{"compound": "Y3PtGa3", "space_group": "#2", "system": "Vac(Ga)^0 (next to 1 Ga and 1 Pt), 28-atom cell, from the pure elements", "method": "PET-OMat-S (machine-learned potential)", "formation enthalpy [eV]": 2.14}
{"compound": "CdAs2", "space_group": "#92", "method": "r²SCAN", "formation energy from the elements [eV atom⁻¹]": -0.15, "experiment": "CdAs2 (I4122): formation enthalpy = -4.2 kcal/mol, or -0.0607 eV/atom (298 K)"}
{"compound": "Mo9NiSi6", "space_group": "#5", "system": "Vac(Si)^0 (next to 8 Mo and 2 Si), 32-atom cell", "method": "r2SCAN+rVV10", "electronic density of states near the Fermi level (within about 0.4 eV) [states/eV per atom]": 0.572}
{"compound": "LaIrPdSb2", "space_group": "#67", "system": "P(Sb) (4-fold site), 1 in 12", "method": "r²SCAN", "substitution energy E_sub [eV]": -0.55}